Simulation summary

| Compound | Space group | System | Functional | Remark | Total magnetic moment per atom [μB/atom] |
|---|---|---|---|---|---|
| RbMnCl$_3$ | #127 | ↑↑↓ spin order | r2SCAN | - | 0.3 |
| BaAg2VTeS2Se | P1 | - | r2SCAN | - | 0.1 |
| Cr1 O3 Si1 | Pmma, #51 | spins up-up-down | optB86b-vdW+U | - | 0.3 |
| CaCu2VS4 | I-42m | at 3 GPa | HSE06 | - | 0.1 |
| AgNi2IO6 | R3 | -1% biaxial strain in the (0001) plane | r2SCAN | not the ground state | 0.4 |
| W$_2$CoPtNi$_2$ | #99 | - | WC | - | 0.3 |
| K$_6$Fe$_2$O$_5$ | #8 | - | PBEsol+U | - | 0.0 |
| Na2FeH4 | Fmmm | spins parallel | LDA | - | 0.1 |
| RhCo7 | Fm-3m | - | BEEF-vdW | - | 1.6 |
| CrGa | #119 | - | r2SCAN | - | 0.0 |
| ReNiSn | #216 | in the MnNiSn lattice | LDA | - | 0.4 |
| Sr3Au2Fe2O5Se2 | I4/mmm | - | LDA | - | 0.5 |